DFT results

Calculations on the (Se<sub>As</sub>–V<sub>As</sub>) defect complex in GaAs (total magnetization (μB): 1 for q = +1, 0 for q = 0) with r²SCAN (remark: one charge is never the lowest (negative U); from an extrapolated curve; such values missed their lab check) yield a reorganization energy in charge state +1, from the optimized geometry of charge state 0 of 0.38 eV.
With PBEsol on r2SCAN geometries, we obtain for Os<sub>Mo</sub> in AlMo<sub>3</sub> (#223) (remark: not checked against measurements) a dissolution energy of Os with elemental bulk Os and Mo as reference states of 0.30 eV.